First-principles data

- BaSn<sub>2</sub>O<sub>3</sub> (space group C2, no. 5): r²SCAN (remark: signs depend on the cell's orientation) electrons' part of the Pockels coefficient (r22) 1.19 pm/V, electrons' part of the Pockels coefficient (r41) 0.47 pm/V, electrons' part of the Pockels coefficient (r12) 0.01 pm/V, electrons' part of the Pockels coefficient (r61) 0.02 pm/V, electrons' part of the Pockels coefficient (r32) 0.39 pm/V, electrons' part of the Pockels coefficient (r63) 0.48 pm/V